Calculated properties

Fe2Pd3Ni (space group C2/m)
functional: MACE-MPA-0 (machine-learned potential)
lowest optical phonon frequency at Γ (imaginary shown as negative): 99.10 cm-1

TlRbK2Cl4 (space group P2/m)
functional: r2SCAN
remark: doubtful
harmonic mean of the directional hole effective masses: 1.828 m_0

Ir2Te (space group P63/mmc)
functional: PBEsol
stiffness matrix element C33: 280.6 GPa
stiffness matrix element C44: 74.54 GPa
ν (Hill average): 0.365
polycrystalline longitudinal sound velocity: 4.325 km/s
polycrystalline transverse sound velocity: 1.996 km/s
Debye temperature (elastic): 254.1 K

LiFeBr2I2 (space group C2), -1.5% biaxial strain in the (001) plane
functional: PBEsol+SOC
net magnetization: 0.0 μB per atom

Ca2MnBr6 (space group R-3)
functional: rev-vdW-DF2
E_f: -1.9 eV atom⁻¹

Ni11Si5 (space group Pm-3m)
functional: r2SCAN
atomic volume: 11 Å³/atom

Ga3Al2N3As2 (space group Cm)
functional: TASK
computed smallest direct gap: 0.309 eV

Ca3CuN2O (space group P4/mmm)
functional: HSE06
atomic volume: 15 Å³/atom

RbK4AgAs2 (space group R-3m)
functional: optB86b-vdW
remark: doubtful: it includes the strain energy of another functional's geometry
E_f: -0.4 eV atom⁻¹

TaWCo4 (space group P-3m1)
functional: PBEsol
remark: doubtful: the cells may be in different spin or electronic states, so their differences needn't come from the stated change
Young's modulus (Voigt–Reuss–Hill average): 341.4 GPa

CdTe (cadmium(II) telluride) (space group I4/mmm)
functional: r²SCAN+rVV10
calculated density: 6.254 g cm⁻³
average nearest-neighbor distance ⟨dNN⟩: 2.915 Å
a-axis lattice constant: 4.137 Å
c-axis lattice parameter: 14.90 Å
average nearest-neighbor distance at the 6-coordinate Cd site: 3.100 Å
experiment: CdTe (F-43m): density = 6 g/cm³ (300 K)

CBrN (space group Pmmn), +0.8% biaxial strain in the (010) plane
functional: PET-OMat-S+D3(BJ) (machine-learned potential)
atomic volume: 22 Å³/atom

BC8 elemental silicon, under uniaxial strain of +1.5% in the [110] direction
functional: PBEsol
computed band gap: 0.0 eV
experiment: unstrained Si (BC8, Ia-3): band gap = 0.03 eV (direct)

Si2CP4 (space group Aea2), +5.4% shear strain between [010] and [100]
functional: r2SCAN
strain energy per atom: 1.195 meV per atom
shear stress component: 0.344 GPa

Fe2NiAl3 (space group P4/mmm), in the unit cell of Fe2IrAl3
functional: HLE17
computed band gap: 0.0 eV

TaNi6Si (space group P4/mmm)
functional: PBEsol
E_f: -0.4 eV atom⁻¹